{"formula": "Ru", "sg": "P63/mmc", "case": "Ir replacing Ru at the 1/3⟨11-20⟩(0001) edge dislocation, 1/3⟨11-20⟩(0001) slip system, line direction ξ = ⟨1-100⟩, 1 defect per 9.3 Å of line length", "xc": "PBEsol", "d_NN(Ir) in the bulk [angstrom]": 2.64, "Löwdin charge of Ir in the bulk [e]": 0.27}